Computed values

Sr<sub>3</sub>SiO (space group Pnma) | r2SCAN+rVV10 | m<sub>e</sub>*[010] 0.13 m0 | a-axis electron effective mass 0.36 m0 | electron mass parallel to the c-axis 0.39 m0